Calculated properties

With WC, we obtain for tetragonal As<sub>3</sub>Co<sub>4</sub>Ni<sub>4</sub>P (I4mm, No. 107) (remark: doubtful: it includes the strain energy of another functional's geometry) an alloy formation enthalpy from the P4/nmm parent compounds CoNiP and CoNiAs of 6.865 meV/atom.
Calculations on orthorhombic AsCo<sub>2</sub>Ni<sub>2</sub>P (Imma, No. 74) with r2SCAN+rVV10 (remark: doubtful: the cell and its end members may not have kept one structure) yield an alloy formation enthalpy from the P4/nmm parent compounds CoNiP and CoNiAs of 12.77 meV/atom.